| crystal | system | functional | remark | nuclear quadrupole coupling constant C_Q of ¹⁷O [MHz] |
|---|---|---|---|---|
| underdense amorphous InGaZnO4 of density 5.53 g/cm³ | O atom (bonded to 1 Ga and 2 Zn; 2.93 Å from the defect) at interstitial H (charge -1; as H on metal; nearest metals Zn at 1.7 Å, In at 1.9 Å, Ga at 3.1 Å, Ga at 3.4 Å and Zn at 3.4 Å) | HSE06 on r²SCAN geometries | such values missed their lab check; a learned potential made the glass; usually not the lowest form at this charge | 4.68 |